| Formula | Space group | System | Method | Remark | Result |
|---|---|---|---|---|---|
| α-quartz SiO2(0001) with 9.7 F per nm² | - | etch step (*O)2SiF2 + HF(g) → (*O)SiF3 + *OH (HF breaking the Si-O back bond), 1.44 nm² cell | HSE06-D3(BJ)//r²SCAN+rVV10 with a CCSD(T) cluster correction | r2SCAN+rVV10 missed its lab check on barriers | activation barrier (from the adsorbed state) 1.37 eV; transition-state energy (relative to the separated reactants) 1.13 eV; reverse barrier 1.10 eV |
| formation of Hhfac* and CH3CH2O* from hfac* and CH3CH2OH* on Ru(0001) | - | Hhfac: hexafluoroacetylacetone (enol), hfac: hexafluoroacetylacetonate | RPBE//rev-vdW-DF2 | a lower minimum lies just before the saddle; no saddle was found on the path | energy of the proposed path's top above the separately adsorbed reactants 0.27 eV |
| non-crystalline InGaZnO4 formed by cooling at 3 kelvin per picosecond | - | O atom (bonded to 1 In, 2 Ga and 1 Zn; 3.79 Å from the defect) at an O vacancy holding one H (charge -1; as H on metal; the missing O was bonded to 2 Ga and 2 Zn; nearest metals Zn at 1.3 Å, Zn at 1.6 Å, Ga at 2.3 Å, In at 2.8 Å and Ga at 3.2 Å) | DFT-r2SCAN | not checked against measurements; a learned potential made the glass; it may ionize in a larger cell; metals trap two of the electrons, and in HSE06 such forms are almost never as stable as charge +1; without the cell's charged background, about 0.2 eV higher per unit of positive charge; with the core hole its sign may differ | initial-state O 1s binding-energy shift (relative to its element's mean in the defect-free film) 0.37 eV; initial-state O 1s binding-energy shift (relative to the same atom without the defect) 0.03 eV |
| clean Mo(110) | - | bis(tert-butylimido)bis(dimethylamido)molybdenum adsorbed on a full inhibitor layer of bis(dimethylamino)dimethylsilane (bound by SiMe2(NMe2)2 → SiC6H17N2* + ½ H2; 2.0 per nm²), less one molecule per cell,, 1.54 nm² surface unit cell, gas-phase pressure of 10 Pa | transition-state theory on rev-vdW-DF2//r²SCAN+rVV10 | not checked against measurements; the inhibitors move aside, over an unknown barrier; with estimated vibrations | log10 of the equilibrium fractional coverage by the intact molecule, ignoring reactions (250 °C) -7.7 |
| beta-Si3N4 | No. 176 | Si interstitial, charge +3, spin 1/2, about Cs symmetry, nucleus: N with 3 Si at 1.76 to 1.80 Å, 2.29 Å from the atom with the most spin | PBEsol on HSE06 geometries | - | isotropic ¹⁴N hyperfine coupling a 16.1 MHz; axial ¹⁴N hyperfine coupling b (A∥ = a + 2b) 6.28 MHz; net spin on the atom (in its Voronoi cell) 0.122 electrons |
| Si | - | complex formed by a C interstitial defect and Pt on a lattice site, charge +1, spin 1/2, about Cs symmetry, nucleus: Si with 4 Si at 2.32 to 2.36 Å, 3.29 Å from the atom with the most spin, mean of 2 alike | PBEsol on HSE06 geometries | - | net spin on the atom (in its Voronoi cell) 0.042 electrons |
| isolated neutral Sc–Ga diatomic system | - | scandium projectile, gallium target at rest, energies in the laboratory system, classical scattering by the repulsive branch of the lowest state identified | scalar-relativistic r²SCAN | not checked against measurements | nuclear stopping cross section (at 164 eV) 285 eV Å²; nuclear stopping cross section (at 493 eV) 499 eV Å²; nuclear stopping cross section (at 1645 eV) 841 eV Å²; nuclear stopping cross section (at 4934 eV) 1280 eV Å² |
| single layer of SnS-type SnSe | - | under -2% uniaxial strain along the zigzag direction, armchair lattice constant fixed, relaxed from a polar initial structure | HSE06 on r²SCAN+rVV10 geometries | not checked against measurements | calculated band gap 1.43 eV |
| gas-phase dissociative ionization e⁻ + HfI(NMe2) → HfI⁺ + NMe2 + 2 e⁻ | - | - | ωB97M-V//ωB97X-D3(BJ) | not checked against measurements; spin-contaminated | thermochemical threshold energy at 0 K 10.95 eV |
| hydroxylated monoclinic HfO2(-111), with 2.3 terminal OH and 2.3 bridging OH per nm² | - | surface Hf atom (bonded to 6 O, and to N of the adsorbate; 1.6 Å below the adsorbate-free surface's top heavy atom) beside intact adsorbed (3-aminopropyl)triethoxysilane, coverage 0.76 per nm² | r²SCAN ΔSCF on r²SCAN+rVV10 geometries | its lab check passed, but had no case like this; partly dissociated, with a bond stretched by over 18%; its calibration, in a metal, may not carry over; a bond of the surface opens; less sure for a transition metal in a compound | core-level Hf 4f7/2 binding energy (from the vacuum level of the adsorbate-free surface, calibrated to one measured line) 21.41 eV |
| intermediate of the gas-phase ligand exchange Ru(dmpd)2 + Al(CH3)3 → Ru(dmpd)(CH3) + Al(dmpd)(CH3)2 | - | singlet, with both the old and the new bonds; dmpd: 2,4-dimethylpentadienyl | ωB97M-V//ωB97X-D3(BJ) | not checked against measurements | enthalpy at 298 K relative to the separated reactants -28.7 kJ/mol |
| aqueous [Mg(HPO4)(H2O)5] | - | octahedral, singlet, ligand bound by 1 phosphoryl O, protonated at phosphoryl O; ligand, in any protonation state: phosphate | B3LYP-D4/C-PCM with 12 explicit outer waters | - | mean bond length from Mg to the ligand's phosphoryl O 2.052 Å; mean bond length from Mg to water 2.119 Å; number of hydrogen bonds donated to the outer waters 9; number of hydrogen bonds accepted from the outer waters 7 |
| the reactant complex of the gas-phase addition MoO2F2 + HCHO → Mo(HCOO)(OH)F2 | - | singlet | r²SCAN-D4//ωB97X-D3(BJ) | not checked against measurements | enthalpy at 298 K relative to the separated reactants -46.1 kJ/mol |
| substitutional Br at the W site 3.1 Å below the Si-terminated (112) surface of tetragonal WSi2 | - | Br moves off-site on relaxation | RPBE on rescaled rev-vdW-DF2 geometries | the same calculation in rev-vdW-DF2 missed its lab check on pure metals; metastable, as a structure with a displaced host atom lies over 1 eV lower; reference state: metastable, as a structure with a displaced host atom lies lower | segregation energy (from the like site 5.1 Å deep, negative if this site is favored) -1.18 eV |
| ZrO2 (Pca2₁) doped with Si at 6.25% of the cation sublattice | - | (111) film, -1% biaxial strain, Zr30Si2O64 SQS cell, homogeneous polarization switching via Pbcm with O crossing the cation planes | DFT (LDA) | not checked against measurements | switching barrier 136.2 meV per formula unit; energy of the reversed state relative to the start, with the dopants left in place -3.9 meV per formula unit; spontaneous polarization (half the charge switched along c) 78.6 μC/cm² |
| interstitial O in the subsurface of Al/Ir-terminated IrAl(110) | - | O coverage 9.8 atoms/nm² (5 per cell), most weakly bound atom at its most stable subsurface site within 2.15 Å of the surface, the rest staying adsorbed | BEEF-vdW on rescaled rev-vdW-DF2 geometries | the same calculation in rev-vdW-DF2 missed its lab check on pure metals | energy relative to O on the surface 1.67 eV |